Simulation summary

HSE06@PBE run on tungsten selenide WSe2, two-dimensional crystal, parallel-stacked bilayer, Se on top of Se finished: calculated bandgap = 1.95 eV
HSE06@PBE run on trigonal Mg3AsP [P3m1], superlattice with a 1 + 1 repeat finished: calculated bandgap = 1.72 eV
LDA run on ScGe2SbS5, sheet, two layers, turned 180°, S over a deeper S finished: calculated bandgap = 0.00 eV
r²SCAN+rVV10 run on tetragonal zinc tin oxide ZnSnO2 [P4mm], superlattice with a 1 + 1 repeat finished: calculated bandgap = 1.66 eV
LDA (VWN) run on orthorhombic Cs2AgBi intermetallic [Cmcm] finished: calculated bandgap = 0.58 eV
r2SCAN run on tetragonal SiC3 [P-4m2] finished: calculated bandgap = 1.65 eV
GLLB-SC run on molybdenum telluride MoTe2, two-dimensional crystal, bilayer, 180° twist, Te on top of Mo finished: calculated bandgap = 1.48 eV
rSCAN run on bismuth telluride Bi2Te3, two-dimensional crystal finished: calculated bandgap = 1.35 eV